Computed values

According to HSEsol, MoNi intermetallic in No. 51 (keeping the MoIr lattice) has a density of states within about 0.2 eV of the Fermi level of 0.657 states/eV per atom and a mean Fermi velocity of 4.001 10⁵ m/s.

At the DFT-r2SCAN level, NbCo₄Al₅ intermetallic in No. 123 shows an energy of formation of -0.51 eV per atom.

According to DFT-r2SCAN, lead oxide (PbO₂) in No. 141 (-3% (100) biaxial strain) has an energy relative to the unstrained cell of 20.61 meV/atom and a mean in-plane stress, positive in tension of -7.301 GPa.

At the DFT-PBEsol level, CaMg₃P₂N₆ in No. 1 shows a mean electron mass of 0.41 electron masses.

At the DFT-PBEsol level, Ti2VSi3 in Amm2 (at 4 GPa) shows a volume of 13.3 Å³ per atom.

According to EAM (force field), Zr₈Co₂FeNi intermetallic in No. 89 (remark: doubtful: it relaxed to a cell whose proportions differ from the given one's by over 8%) has a lowest optical phonon at the zone centre (negative if imaginary) of 97.37 cm⁻¹.

According to DFT-PBEsol, BaMg₂Au intermetallic in No. 160 has a lowest optical phonon at the zone centre (negative if imaginary) of 56.14 cm⁻¹, a resistivity from phonons at 300 K (in the basal plane) of 25.06 μΩ cm, a resistivity from phonons at 300 K (along c) of 63.71 μΩ cm, an electron-phonon coupling constant λ of 0.510 and an electrons' mean free path at 300 K of 5.648 nm.

At the rVV10 level, GaSiTe₃ in No. 12 (remark: without LO-TO splitting) shows a top optical phonon of 438 cm⁻¹.